First-principles data

DFT-HSE06 gives trigonal Ni2LaMgSi2 (P-3m1, No. 164) (remark: doubtful: it includes the strain energy of another functional's geometry) an enthalpy of formation of -0.65 eV per atom. SCAN+rVV10 gives cubic Na2CsAs (Fm-3m, No. 225) (remark: doubtful) an electron effective mass m* of 0.13 m_0. MACE-MPA-0 (machine-learned potential) predicts that tetragonal Cu2Nb3 (I4/mmm, No. 139) (at 4 GPa) has an atomic volume of 15.6 Å³ per atom. SOGGA11 gives tetragonal ZnTaMg (P4/nmm, No. 129) a DOS near EF (about ±0.2 eV) of 0.541 states/eV per atom.